Within RPBE//rev-vdW-DF2, the dissociation of adsorbed MoO2Cl2 into adsorbed MoOCl2 and O on O-precovered Mo(321) (10.8 O atoms per nm²) (supercell area of 1.11 nm²) (remark: the layer rearranges into a higher form than its reference, and a lower one may exist; an adsorbed state may be short-lived; the barrier may be far too high, as the path may not begin at the reactant's lowest pose; the saddle has no imaginary mode on a rigid slab; an earlier saddle may be higher) is found to have an activation energy (Ea) relative to the adsorbed reactant state of 0.47 eV.
Within rev-vdW-DF2, the reaction N2H4* → 2 NH2* on Ru(0001) precovered with 1.3 (EtCp) per nm² (supercell area of 1.59 nm²) (remark: this method missed its lab check on clean surfaces' barriers) is found to have an activation energy (Ea) relative to the adsorbed reactant state of 0.34 eV and a reverse activation barrier from the separately adsorbed products of 2.03 eV.
Within optB88-vdW//rev-vdW-DF2, the decomposition of surface-bound SiHF3 to surface-bound SiF3 and hydrogen adatom on Ir(111) (remark: the same calculation in rev-vdW-DF2 missed its lab check; the path may rise further; it probably has a faster way to split; only an estimate, as no saddle converged) is found to have an activation energy (Ea) relative to the adsorbed reactant state of 0.00 eV and a TS energy vs. gas-phase reactant of -0.29 eV.
Within rev-vdW-DF2, the elementary step H2O2* → 2OH* on the Rh(111) surface (remark: this method missed its lab check; the saddle is mainly another motion than the bond's breaking) is found to have an activation energy (Ea) relative to the adsorbed reactant state of 0.04 eV and a TS energy vs. gas-phase reactant of -0.60 eV.
Within rev-vdW-DF2, (CH3)3CNH* → (CH3)3CN* + H* on the Mo/Si-terminated (110) surface of tetragonal MoSi2 (remark: this method missed its lab check) is found to have an activation energy (Ea) relative to the adsorbed reactant state of 0.66 eV.
Ti(HCl)(NH2)Cl(ads) → Ti(NH2)Cl(ads) + HCl(ads) on mixed-terminated (N/Ti) TiN(100) was studied in optB88-vdW//rev-vdW-DF2 (remark: the same calculation in rev-vdW-DF2 missed its lab check; freeing the products takes more than this barrier; a reactant or product has no intact minimum; further bonds break past the saddle), where its activation energy (Ea) relative to the adsorbed reactant state equals 0.03 eV.